NbB5O10 (space group #14) by r2SCAN shifted to the HSE06 gap → refractive index at 589 nm (at 22° from c) 1.62, refractive index at 589 nm (at 20° from a) 1.65, refractive index at 589 nm (along b) 1.69
SrB2O4 (space group #14) by r2SCAN with spin–orbit coupling → r2SCAN gap with the coupling 6.97 eV
Mg6AgSn5 (space group #65) by r2SCAN meta-GGA → width of hyperbolic range 0.00 eV, mean interband ε2 from 800 to 2500 nm 73
NaFe3V3O12 (space group #1) by r2SCAN+U → elastic constant (C11) 190 GPa, elastic constant (C12) 71.4 GPa, elastic constant (C13) 67.5 GPa, elastic constant (C22) 140 GPa, elastic constant (C23) 55.2 GPa, elastic constant (C33) 122 GPa